PBE0 gives a (1 0 0) slab of ScTaO4 (scandium tantalate) (space group Cmmm, no. 65) (13.3 Å film) a VBM depth below vacuum of 8.2 eV. vdW-DF-cx predicts that tetragonal tungsten trioxide(1 0 0) surface (space group P4/ncc, no. 130) (10.5 Å film) has a VBM depth below vacuum of 8.3 eV. r2SCAN+D3(BJ) gives a sheet of δ-GaSe (space group P63mc) (4 layers) an average nearest-neighbor distance of 2.445 Å, a separation of the outermost nuclei along the surface normal of 28.87 Å and an average layer spacing d_avg of 8.041 Å. PBE+D3(BJ) predicts that NbWSe2S2 (space group Pm, no. 6) has a lattice constant a of 5.704 Å, a lattice parameter b of 3.294 Å, a c of 6.374 Å, a density ρ of 7.207 g/cm3, an average nearest-neighbor distance of 2.460 Å and an average bond length from S to its 3 closest atoms of 2.433 Å. PBE+D3(BJ) gives Cd2Al4Se5S3 (space group Cm, no. 8) (remark: doubtful: it includes the strain energy of another functional's geometry) a formation energy referenced to the I41/amd phases of CdAl2S4 and CdAl2Se4 of 12.69 meV atom⁻¹. DFT (PBE) predicts that BaScGeSi (space group Amm2, no. 38) has a lattice constant a of 3.868 Å, a lattice parameter b of 4.258 Å, a c of 13.18 Å, a density ρ of 4.329 g/cm3, an average nearest-neighbor distance of 2.796 Å and a minimum distance between any two atoms of 2.541 Å. r2SCAN+rVV10 predicts that WMoO6 (space group Pm, no. 6) (remark: doubtful: it includes the strain energy of another functional's geometry) has a formation energy from the elements of -2.2 eV/atom. DFT-LDA gives Nb2WMoSe8 (space group Pmm2, no. 25) a density of states N(E) averaged over approximately EF ± 0.4 eV of 0.422 states/eV per atom. DFT (PBEsol) gives a (001) surface slab of IrO2 (iridium oxide) (about 10 Å thick) a work function Φ of 5.0 eV. DFT (PBEsol) gives MoSi3C4 (space group P3m1, no. 156) a formation energy from the elements of 0.0 eV/atom. DFT-LDA gives a 2D form of WSSe (space group P-3m1, no. 164) (2 layers) a VBM depth below vacuum of 4.7 eV. DFT (PBE) gives hexagonal close-packed ruthenium(10-10) surface (9.4 Å film) a density of states N(E) averaged over approximately EF ± 0.2 eV of 1.352 states/eV per atom. DFT (PBEsol) gives TiV3Al2C2(11-20) surface (space group P3m1, no. 156) (5.8 Å film) a theoretical band-gap energy of 0.0 eV. PET-OMat-S (machine-learned potential) predicts that B32 LiZn(1 1 1) surface (17.8 Å film) has a specific surface energy of 0.6 J/m2. DFT (PBE) predicts that YInN2(1 0 0) surface (space group P4/nmm, no. 129) (8.6 Å film) has a specific surface energy of 1.8 J/m2. DFT (PBEsol) predicts that Bi_Te (site 1 of 3) in Ge4STe3 (space group Pm, no. 6) (16.7% Bi) has a lattice constant a of 4.191 Å, a lattice parameter b of 4.058 Å, a c of 11.82 Å, a ⟨d⟩ from the doped site to its 6 NNs of 2.982 Å and a ΔV/V (per-atom volumes) of 0.725 %. DFT (PBEsol) predicts that O_i× in Ge3SiO8 (space group Cmmm, no. 65) (24-atom cell, from the pure elements) (remark: doubtful: it includes the strain energy of another functional's geometry) has a ΔEf of 3.3 eV. DFT (PBE) predicts that Ga2AlNP2 (space group Cm, no. 8) has a lowest zone-center optical phonon frequency (negative if imaginary) of 111.4 cm-1. DFT (PBEsol) gives Sn_Al (next to 6 Al and 6 Cu) in η2-AlCu (10% Sn) a density of states N(E) averaged over approximately EF ± 0.4 eV of 0.235 states/eV per atom. DFT-LDA predicts that α-lead(II) oxide (space group P4/nmm, no. 129) has a theoretical widest band gap in the vicinity of the Fermi level of 1.262 eV and a theoretical HOMO-LUMO gap of 1.262 eV. In the lab, PbO (P4/nmm) shows a band gap of 1.9 eV (litharge (α, tetragonal)). DFT (PBEsol) predicts that Si_Ge in a sheet of Sb2Ge3O9 (1 in 6) has a theoretical widest band gap in the vicinity of the Fermi level of 4.088 eV and a theoretical HOMO-LUMO gap of 4.088 eV. HSEsol gives N_O in CrReO4 (space group P-43m, no. 215) (6.25% N) a theoretical widest band gap in the vicinity of the Fermi level of 0.397 eV, a theoretical HOMO-LUMO gap of 0.397 eV, a net spin magnetisation per cell of 19 μB and a largest local spin magnetic moment μ_spin of 3.244 μB. PBE+D3(BJ) gives a 2D form of ZrSnS2Se2 (space group Pm, no. 6) (1 layer) a cleaving energy of 0.4 J/m2. r2SCAN meta-GGA predicts that HfTa2C3(0 1 0) surface (space group Immm, no. 71) (6.7 Å film) has an average nearest-neighbor distance of 2.187 Å, a film thickness (nucleus to nucleus) of 4.620 Å and a minimum distance between any two atoms of 2.089 Å. PET-OMat-S (machine-learned potential) gives TiTaMo2Si8 (space group C222, no. 21) a Voigt–Reuss–Hill shear modulus of 121.0 GPa, a Young's modulus E in the Hill approximation of 296.9 GPa and a Poisson's ratio (Voigt–Reuss–Hill average) of 0.227. HSE06 hybrid DFT gives the (10-11) surface of R8 Si (space group R-3) (19.8 Å film, hydrogen-capped) a VBM depth below vacuum of 4.4 eV. HSE06 hybrid DFT predicts that V_Zr× in HfZrO4 (HZO) (space group C2/m, no. 12) (36-atom cell) has a theoretical widest band gap in the vicinity of the Fermi level of 3.289 eV, a theoretical HOMO-LUMO gap of 0.918 eV, a net spin magnetisation per cell of 4 μB and a largest local spin magnetic moment μ_spin of 0.648 μB. HSE06@PBE gives LaYNb2O8 (space group C2, no. 5) a theoretical widest band gap in the vicinity of the Fermi level of 5.552 eV and a theoretical HOMO-LUMO gap of 5.552 eV. r2SCAN meta-GGA predicts that hexagonal close-packed zinc has a density of states N(E) averaged over approximately EF ± 0.4 eV of 0.167 states/eV per atom. r2SCAN meta-GGA gives Al6As4SbP (space group C222) a formation energy from the elements of -0.6 eV/atom. SevenNet-l3i5 (machine-learned potential) predicts that K2NaSbS4 (space group I-42m, no. 121) has a bulk modulus K of 16 GPa. DFT (PBEsol) gives PbBi(1 1 0) surface (space group P4/mmm, no. 123) (10.0 Å film) (remark: doubtful: the k-mesh, or the interpolation on it, may be too coarse) a density of states N(E) averaged over approximately EF ± 0.2 eV of 0.626 states/eV per atom.